First-principles data

When SiMe2(NMe2)2 adsorbed on α-cristobalite SiO2(101) with 4.9 Si-CH3 per nm² (coverage 0.61 per nm², intact) is calculated with RPBE-D3//r2SCAN+rVV10 (remark: not checked against measurements), the adsorption energy (negative if bound) is -0.53 eV.
When Ta(NMe2)5 adsorbed on AlN(0001), with NH2 on three in four of the top Al atoms and NH3 on the rest (coverage 1.00 per nm², intact) is calculated with RPBE-D3//r2SCAN+rVV10 (remark: not checked against measurements; the slab has an unscreened polarization field), the adsorption energy (negative if bound) is -0.83 eV.
When CH₃C(CH₂)NH₂(ads) on β-Mo₂N(001) (Mo/N-term.) is calculated with RPBE//rev-vdW-DF2 (remark: the same calculation in rev-vdW-DF2 missed its lab check), the adsorption energy (negative if bound) is -0.74 eV and the formation energy (against CH4(g), NH3(g) and H2(g)) is 2.90 eV.
We ran RPBE//rev-vdW-DF2 on Ru(dmbd)(CO)3 adsorbed on Ru(0001) precovered with 7.5 O per nm² (1.59 nm² cell, dmbd: 2,3-dimethylbutadiene) (remark: the same calculation in rev-vdW-DF2 missed its lab check on clean surfaces; an adsorbed state may be short-lived) and found that its adsorption energy (negative if bound) is 0.70 eV.
We ran vdW-DF2 on C₂F₄ on clean Cu(111) (coverage 1.14 per nm², intact) (remark: the same calculation in r2SCAN+rVV10 missed its lab check) and found that its adsorption energy (negative if bound) is -0.01 eV.
When ZnEt2 adsorbed on Ge(100)-(2×1), with one OH and one H on each dimer, and every OH on the same side of the row (coverage 0.78 per nm², intact) is calculated with r2SCAN+rVV10 (remark: not checked against measurements; at best metastable, as a reacted form is lower in r2SCAN+rVV10), the adsorption energy (negative if bound) is -0.83 eV.
When EtOH adsorbed on Si(111), with one CH3 on each top Si atom (coverage 0.87 per nm², intact) is calculated with rev-vdW-DF2//r2SCAN+rVV10 (remark: not checked against measurements), the adsorption energy (negative if bound) is -0.21 eV.
When atomic Cl adsorbed on fluorinated bixbyite In2O3(111), with 10.1 F per nm² (coverage 0.56 per nm²) is calculated with RPBE-D3//r2SCAN+rVV10 (remark: not checked against measurements; distant slab atoms move, so it may depend on the cell's size; one of several forms of this termination), the adsorption energy (negative if bound) is -0.52 eV and the adsorption energy (against half a free Cl2 molecule) is 0.78 eV.
When EtCpH* on Rh(211) (EtCpH: 1-ethylcyclopentadiene) is calculated with RPBE//rev-vdW-DF2 (remark: the same calculation in rev-vdW-DF2 missed its lab check), the adsorption energy (negative if bound) is -1.29 eV and the formation energy (against CH4(g) and H2(g)) is 6.65 eV.
We ran r2SCAN+rVV10 on atomic Cl adsorbed on zinc-blende ZnS(110), with one H2S for each top Zn, a third of them split into SH and H (coverage 0.82 per nm²) (remark: not checked against measurements; the surface is metastable, as it has a lower form; at best metastable, as a reacted form is lower in r2SCAN+rVV10) and found that its adsorption energy (negative if bound) is -1.37 eV and its adsorption energy (against half a free Cl2 molecule) is -0.06 eV.
We ran rev-vdW-DF2//r2SCAN+rVV10 on AlMeCl2 adsorbed on hydroxylated α-Al2O3(0001), with 15.3 bridging OH per nm² (coverage 0.73 per nm², intact) (remark: not checked against measurements; counts from the monomer, though the vapour can be largely dimers) and found that its adsorption energy (negative if bound) is -2.05 eV.
We ran rev-vdW-DF2//r2SCAN+rVV10 on Mo(NtBu)2(NMe2)2 adsorbed on hydroxylated monoclinic HfO2(-111), with 2.3 terminal OH and 2.3 bridging OH per nm² (coverage 0.57 per nm², intact) (remark: not checked against measurements) and found that its adsorption energy (negative if bound) is -1.44 eV.
When SiH3(NMe2) adsorbed on bare MgO(100) (coverage 0.71 per nm², intact) is calculated with r2SCAN+rVV10 (remark: not checked against measurements), the adsorption energy (negative if bound) is -1.23 eV.
We ran HSE06-D3//r2SCAN+rVV10 on HBr on am-InGaZnO₄ with a surface OH concentration of 6.9×10¹⁴ cm⁻² (coverage 0.86 per nm², intact) (remark: not checked against measurements; one small patch, and a learned potential made the glass; the surface is metastable, as it has a lower form; at best metastable, as a reacted form is lower in r2SCAN+rVV10) and found that its adsorption energy (negative if bound) is -0.50 eV.
We ran optB88-vdW//rev-vdW-DF2 on WOBr₂ adsorbed on the W (110) facet (remark: the same calculation in rev-vdW-DF2 missed its lab check; some starts fell apart, so it may be short-lived) and found that its adsorption energy (negative if bound) is -5.24 eV and its formation energy (against W(s), HBr(g), H2O(g) and H2(g)) is -4.12 eV.
We ran optB88-vdW//rev-vdW-DF2 on CH₃NH₂ adsorbed on the Ni (111) facet (remark: the same calculation in rev-vdW-DF2 missed its lab check) and found that its adsorption energy (negative if bound) is -1.18 eV and its formation energy (against CH4(g), NH3(g) and H2(g)) is -0.16 eV.